Calculated properties

| compound | system | method | remark | oxygen-17 quadrupolar coupling C_Q [MHz] |
|---|---|---|---|---|
| amorphous InGaZnO4 quenched at 270 K/ps | O atom (bonded to 1 In, 1 Ga and 1 Zn; 2.50 Å from the defect) at interstitial H (charge -1; as H on metal; nearest metals Ga at 1.7 Å, In at 2.3 Å, Ga at 2.5 Å, Ga at 2.6 Å and Zn at 3.1 Å) | LAK on r²SCAN geometries | such values missed their lab check; a learned potential made the glass; usually not the lowest form at this charge | 5.33 |